Computed values

We ran r2SCAN meta-GGA on trigonal francium rubidium silver telluride FrRbAg₂Te₂ in P-3m1, #164 (under +1.12% shear between [11-20] and [1-100]) and found that its lowest q = 0 optical phonon frequency ν_opt (minus sign if imaginary) is 34.96 1/cm.